Computed values

## zinc-blende SiGe in F-43m, C on Si's site next to a vacancy of Si, an ordered alloy, charge +1, spin 1/2, about Cs symmetry, nucleus: Ge with 1 C at 2.07 Å and 2 Si at 2.47 Å, with the most spin
HSE06 results
remark: sensitive to the k-mesh; the isotropic part lacks core polarization
principal ⁷³Ge hyperfine value (smallest in size): -127 MHz
principal ⁷³Ge hyperfine value (middle in size): -128 MHz
principal ⁷³Ge hyperfine value (largest in size): -184 MHz